Calculated properties

Formula & Space group & System & Theory & Result \\
\hline
SiC & C2/m & -3.6% uniaxial strain along [100] & GFN1-xTB (tight binding) & E$_{strain}$ 16.74 meV per atom; σ (uniaxial, tension positive) -12.89 GPa \\
Al3N2P & Imm2 & +1.6% biaxial strain in the (001) plane & r2SCAN & E$_{strain}$ 4.289 meV per atom; mean biaxial stress (tension positive) 3.262 GPa \\
Cs$_2$AuAs & Cmcm & (001)-plane biaxial strain: -1.5% & PBEsol & E$_{strain}$ 1.912 meV per atom; mean biaxial stress (tension positive) -0.597 GPa \\
TaNi5 & P-62m & -4.5% uniaxial strain along [0001] & r2SCAN+SOC & E$_{strain}$ 23.94 meV per atom; σ (uniaxial, tension positive) -14.79 GPa \\
GeC & R$\bar{3}$m & (10$\bar{1}$0)-plane biaxial strain: -1.5% & OFR2 & E$_{strain}$ 8.474 meV per atom; mean biaxial stress (tension positive) -6.681 GPa \\
PbSe$_2$ & I4/mcm & uniaxial ε_[100] = +1.5%, ε$_⊥$ = 0 & optB88-vdW & E$_{strain}$ 1.206 meV per atom; σ (uniaxial, tension positive) 0.879 GPa \\
Ga$_7$AlS$_8$ & P3m1 & uniaxial ε_[11$\bar{2}$0] = +1%, ε$_⊥$ = 0 & rVV10 & E$_{strain}$ 0.733 meV per atom; σ (uniaxial, tension positive) 1.039 GPa \\
MgTe & F$\bar{4}$3m & +1% uniaxial deformation along [110] & r2SCAN & E$_{strain}$ 0.395 meV per atom; σ (uniaxial, tension positive) 0.378 GPa \\
alpha-Sn & - & (001)-plane biaxial strain: +1.2% & MACE-MPA-0 (machine-learned potential) & E$_{strain}$ 1.292 meV per atom; mean biaxial stress (tension positive) 0.475 GPa \\
hexagonal Mg$_3$BN$_3$ & - & (0001) biaxial strain, ε$_∥$ = -3%, ε$_⊥$ = 0 & PET-OMat-S (machine-learned potential) & E$_{strain}$ 18.03 meV per atom; mean biaxial stress (tension positive) -8.185 GPa \\
LuCu4In & F-43m & +3.6% biaxial strain in the (001) plane, other dimensions held & PET-MAD-S 1.6 (machine-learned potential) & E$_{strain}$ 26.62 meV per atom; mean biaxial stress (tension positive) 7.400 GPa \\
CuBiW$_2$O$_8$ & P1 & (001)-plane biaxial strain: -0.5% & r2SCAN & E$_{strain}$ 0.397 meV per atom; mean biaxial stress (tension positive) -0.947 GPa \\
SiGe & P$\bar{3}$m1 & (0001)-plane biaxial strain: +0.75% & PET-OMat-S (machine-learned potential) & E$_{strain}$ 1.393 meV per atom; mean biaxial stress (tension positive) 1.335 GPa \\
CdHg5Te6 & P3m1 & -1.6% uniaxial strain along [0001] & r2SCAN & E$_{strain}$ 1.286 meV per atom; σ (uniaxial, tension positive) -0.742 GPa \\
NaBiHf$_2$O$_6$ & Imm2 & +1% uniaxial deformation along [001] & vdW-DF3-opt1 & E$_{strain}$ 0.691 meV per atom; σ (uniaxial, tension positive) 1.853 GPa \\
monoclinic NiP$_2$ & - & (010)-plane biaxial strain: +1.5% & GAM & E$_{strain}$ 4.501 meV per atom; mean biaxial stress (tension positive) 3.320 GPa \\
Na2PtSe2 & Cmc21 & +1.2% uniaxial strain along [010] & LDA & E$_{strain}$ 0.416 meV per atom; σ (uniaxial, tension positive) 0.506 GPa \\
L10 NiFe & P4/mmm & +3.6% shear strain between [001] and [100] & EAM (force field) & E$_{strain}$ 4.668 meV per atom; τ 3.652 GPa \\
RbKAlF5 & Pmmm & +1.5% shear strain between [010] and [100] & LDA & E$_{strain}$ 0.219 meV per atom; τ 0.286 GPa \\
Mg$_2$HfTiN$_4$ & P2/m & +1.5% uniaxial deformation along [001] & PET-OMAD-S (machine-learned potential) & E$_{strain}$ 2.954 meV per atom; σ (uniaxial, tension positive) 6.008 GPa \\
Cd$_4$S$_2$SeTe & R3m & uniaxial ε_[1$\bar{1}$00] = +1.5%, ε$_⊥$ = 0 & r2SCAN & E$_{strain}$ 1.554 meV per atom; σ (uniaxial, tension positive) 1.147 GPa \\
Cs$_3$NaMoWO$_8$ & P3m1 & (0001) biaxial strain, ε$_∥$ = +1%, ε$_⊥$ = 0 & PET-MAD-S 1.6 (machine-learned potential) & E$_{strain}$ 0.856 meV per atom; mean biaxial stress (tension positive) 0.653 GPa \\
Ca2SnO4 & Pbam & +3% biaxial strain in the (001) plane & PBEsol & E$_{strain}$ 17.68 meV per atom; mean biaxial stress (tension positive) 7.018 GPa \\
zircon-type BiVO$_4$ & - & (001)-plane biaxial strain: +1.5% & LDA & E$_{strain}$ 3.766 meV per atom; mean biaxial stress (tension positive) 3.022 GPa \\